Calculated properties

We ran r2SCAN+rVV10 shifted to the HSE06 gap on CuYTe2 in P-42_1m, #113 and found that its calculated onset above band gap is 0.28 eV, its onset of direct absorption at 10 per μm is 2.28 eV, its direct absorption at 589 nm is 2.7 per μm and its efficiency of an ideal solar cell 0.5 μm thick by direct absorption is 24.3 %. We ran r2SCAN+rVV10 shifted to the HSE06 gap on AlSiPS in P3m1, #156 and found that its calculated onset above band gap is 1.06 eV, its onset of direct absorption at 10 per μm is 3.26 eV, its direct absorption at 589 nm is 0.00 per μm and its efficiency of an ideal solar cell 0.5 μm thick by direct absorption is 4.2 %. When BaMo(PO4)2 in P-3 is calculated with r2SCAN+U shifted to the HSE06 gap, the calculated onset above band gap is 0.20 eV, the onset of direct absorption at 10 per μm is 3.53 eV, the direct absorption at 589 nm is 0.00 per μm and the efficiency of an ideal solar cell 0.5 μm thick by direct absorption is 10.0 %. When HgRb2Se2 in Ibam, #72 is calculated with r2SCAN+rVV10 shifted to the HSE06 gap, the calculated onset above band gap is 0.03 eV, the onset of direct absorption at 10 per μm is 2.95 eV, the direct absorption at 589 nm is 0.00 per μm and the efficiency of an ideal solar cell 0.5 μm thick by direct absorption is 16.8 %. When UFeSe3 in Cmcm, #63 is calculated with r2SCAN shifted to the HSE06 gap, the calculated onset above band gap is 0.08 eV, the onset of direct absorption at 10 per μm is 1.51 eV, the direct absorption at 589 nm is 21 per μm and the efficiency of an ideal solar cell 0.5 μm thick by direct absorption is 31.5 %. We ran r2SCAN+rVV10 shifted to the HSE06 gap on Cs2TlPaS4 in P2/m and found that its calculated onset above band gap is 0.58 eV, its onset of direct absorption at 10 per μm is 3.21 eV, its direct absorption at 589 nm is 0.00 per μm and its efficiency of an ideal solar cell 0.5 μm thick by direct absorption is 8.2 %. We ran r2SCAN shifted to the HSE06 gap on Y2CaS4 in Cmcm, #63 and found that its calculated onset above band gap is 0.71 eV, its onset of direct absorption at 10 per μm is 3.57 eV, its direct absorption at 589 nm is 0.00 per μm and its efficiency of an ideal solar cell 0.5 μm thick by direct absorption is 4.6 %. When Bi2PdO5 in Pnma is calculated with r2SCAN shifted to the HSE06 gap, the calculated onset above band gap is 0.46 eV, the onset of direct absorption at 10 per μm is 1.79 eV, the direct absorption at 589 nm is 13 per μm and the efficiency of an ideal solar cell 0.5 μm thick by direct absorption is 19.8 %.